rutile polymorph of TiO₂, (001) film at -0.5% biaxial strain, space group P42/mnm, the ideal rutile cell's axes a ≤ b, single domain at 0 K and fixed strain by r²SCAN+rVV10 with PBEsol's Born charges and ε∞ (remark: this method missed its lab check; undoped rutile TiO2 comes out much too soft) -> out-of-plane εr between E = −1 and +1 MV/cm 283, P(1 MV/cm) − P(0) along the film normal 24.93 μC cm⁻², stored energy density at an out-of-plane field of 1 MV/cm 11.00 J/cm³
polar orthorhombic (Pca21) Hf0.5Zr0.5O2 with Ce on 12.5% of the cation sites, (111) film at -2% biaxial strain, one quasi-random Hf14Zr14Ce4O64 cell, single domain, axis 1 the long one and 3 along the polarization as counted from fluorite by r²SCAN+rVV10 (remark: not checked against measurements) -> stiffness coefficient C44 86 GPa, stiffness coefficient C55 88 GPa, stiffness coefficient C66 125 GPa
freestanding (011̄2)-oriented α-Al₂O₃ (corundum structure, R3̄c) film 8 cation layers thick, indexed on a 4.8 × 4.8 × 13.0 Å cell, with 1 × (O replaced by NH) on each face per 24 Å² cell by one-shot HSE06 on r²SCAN+rVV10 orbitals and geometries (remark: this method missed its lab check; sensitive to the arrangement of H; the k-mesh can miss a band edge) -> ionisation energy I from bulk Ev (mean of top and bottom faces) 7.76 eV
free-standing (011) slab of polar orthorhombic (Pca21) ZrO₂ with 8 cation layers, polar axis c, 1×2 cell, with 1 × (O²⁻ added on the positive face and O²⁻ taken off on the negative face) per 76 Å² cell by r²SCAN+rVV10 (remark: not checked against measurements) -> mid-film polar off-centering as a proportion of bulk, measured along the bulk off-centering direction 113 %, size of the in-plane polar shift between the cation and anion sublattices in the middle of the film 0.238 Å, out-of-plane cation displacement relative to the anions at the slab centre (towards the positive face) 0.224 Å